DFT results

4H-silicon carbide, O_C center, 4H polytype, charge +1, spin 1/2, on the hexagonal site of C, about Cs symmetry, nucleus: C with 4 Si at 1.88 to 1.90 Å, 4.59 Å from the atom with the most spin, mean of 2 alike by HSE06 hybrid DFT → A(¹³C) principal value (smallest in magnitude) 17.4 MHz, A(¹³C) principal value (second largest in magnitude) 17.5 MHz, principal ¹³C hyperfine coupling constant of largest magnitude 20.4 MHz, core polarisation term of the ¹³C isotropic HFCC -0.50 MHz